First-principles data

crystal; symmetry; system; method; remark; result; experimental value
Ba2SnPbO6; P4/mmm; at 10 GPa; HSEsol; doubtful: the step to a band edge, which was taken from another method's bands, may not hold here; theoretical band gap 1.17 eV; -
Cd₂As₃I; C2/c, monoclinic; +4.5% biaxial strain in the (001) plane; PBE+D3(BJ); -; direction-averaged hole mass mh (harmonic mean) 0.421 m₀; -
NaYBi₆; P4/mmm, tetragonal; +2.25% uniaxial strain along [001]; PBEsol; -; "electronic DOS in a window of about ±0.2 eV centered on the Fermi energy 0.486 states/eV per atom; E(ε) − E(0) 0.887 meV atom⁻¹; σ_uniaxial (tensile > 0) 0.639 GPa"; -
PtNi₂; Immm, orthorhombic; -; LDA; -; formation energy -0.05 eV/atom; -
Na₆S₅O; P31m, trigonal; +1.2% biaxial strain in the (0001) plane; PET-OMAD-S (machine-learned potential); -; "E(ε) − E(0) 1.147 meV atom⁻¹; average in-plane stress (tensile positive) 0.741 GPa"; -
ZnSiN₂; R3m, rhombohedral; -; PBEsol; without LO-TO splitting; highest-frequency Γ mode without LO–TO splitting 987 cm⁻¹; -
Cs₂Sr₂Cl₃I₃; P4̄m2, tetragonal; -; HSE06@PBE; -; theoretical minimum direct energy gap 4.947 eV; -
ZrTiSi₄; F222, orthorhombic; at 2.5 GPa; PBEsol; -; theoretical band gap 0.00 eV; -
Pd₂ScHg; Fm3̄m, cubic; -; r2SCAN; doubtful: the cell is unstable against strain in DFT; "C11 123.6 GPa; C12 136.8 GPa; C44 57.64 GPa"; -
face-centered cubic Ti; -; -; LAK; -; "electronic DOS in a window of about ±0.2 eV centered on the Fermi energy 1.484 states/eV per atom; ⟨vF⟩ 3.339 10⁵ m/s; VRH shear modulus G 44.11 GPa; Young's modulus E in the Hill approximation 116.5 GPa; C11 135.7 GPa; C12 93.86 GPa"; "Ti (hcp, P63/mmc): Young's modulus 116 GPa (293 K); Ti (α (hcp), P63/mmc): shear modulus 44 GPa (293 K)"
BiTaS₂Se₂; Cm, monoclinic; -3% uniaxial strain along [010]; PBE+D3(BJ); -; "a-axis length 12.35 Å; cell length b 3.482 Å; lattice constant c 6.695 Å; density 7.144 g/cm^3; mean nearest-neighbor separation 2.544 Å; shortest S–X distance (X in the first shell) 2.344 Å"; -
NiIn4; I4/mmm; -; PBE; -; volume per atom 22.5 Å^3/atom; -